Calculations on Cl substituting for O (3-fold site) in Mn5O8 [R-3m] (1 in 16) with HSE12s yield a net spin magnetic moment per cell of 39 μ_B and a maximum site-projected spin moment of 4.367 μ_B.
Calculations on a (010) slab of Ag2HgSiS3Te [Cm] (11.9 Å film) with HSE06 yield an IP of 6.26 eV.
With r2SCAN+D3(BJ)-ATM, we obtain for the (100) surface of K2CaBr4 [C2/m] (12.2 Å film) a CBM depth below vacuum of 1.35 eV.
With HSE06, we obtain for In substituting for Si (site 2 of 4) in HfTi4Mo3Si8 [Pmm2] (1 in 16) a near-Fermi-level density of states (DOS, window half-width ≈ 0.4 eV) of 0.392 states/eV per atom.
Calculations on a (001)-cut slab of YAl (about 11 Å thick, with In for the outermost Al) with PBEsol yield a mean NN distance of 2.936 Å, a geometric thickness (center to center of the outermost atoms) of 9.314 Å and a minimum distance d_min from a substitution site to any atom in the rest of the slab of 2.890 Å.
With HSE06, we obtain for a neutral missing silicon atom (v_Si) in Ni5Si3 [P6_3/mcm] (32-atom cell, Ni-rich) (remark: doubtful: it includes the strain energy of another functional's geometry) a defect formation energy of 0.79 eV.
With PET-MAD-S 1.6 (machine-learned potential), we obtain for Y3Sc2Sb3 [P63/mcm] a ΔHf of -1.07 eV/atom.
With WC, we obtain for GaAl3As4 [I-42m] a theoretical maximum gap around the Fermi energy of 1.451 eV and a theoretical occupied-unoccupied gap of 1.451 eV. Experiment gives Ga0.25Al0.75As (alloy, F-43m) a band gap of 2.0 eV (300 K, indirect, Schottky barrier photoresponse).
With HSE12s, we obtain for a (110) slab of CaMgYZn [P4mm] (5.0 Å film) a theoretical energy band gap of 0.00 eV.
With r2SCAN+SOC, we obtain for neutral interstitial nitrogen (N_i) in SrCa3Zn8 [Cm] (36-atom cell) a near-Fermi-level density of states (DOS, window half-width ≈ 0.4 eV) of 0.458 states/eV per atom.
With PBEsol, we obtain for Mn4GaGe [Cmcm] a ΔHf of 0.00 eV/atom.
With PBEsol, we obtain for a (10-11)-cut slab of BaGa3 (about 7 Å thick, with Sn for the outermost Ga) a work function φ of 3.55 eV.
With optB88-vdW, we obtain for Au5In [R32] (remark: doubtful) a near-Fermi-level density of states (DOS, window half-width ≈ 0.4 eV) of 0.331 states/eV per atom.
With vdW-DF2, we obtain for a (010) slab of In2Ga3As3Sb2 [Cm] (6.4 Å film) a CBM depth below vacuum of 4.76 eV.
Calculations on neutral molybdenum on the tellurium site (Mo_Te) (site 3 of 4) in MoVTe4 [P-3m1] (36-atom cell) with r²SCAN (remark: doubtful: the moment doesn't fit the electron count, so bands are partly filled on this k-mesh) yield a theoretical occupied-unoccupied gap of 0.000 eV.
Calculations on Pb substituting for Sn (next to 4 S and 2 Se) in a sheet of HfSn2S3Se3 (10% Pb) with LDA yield an IP of 6.21 eV.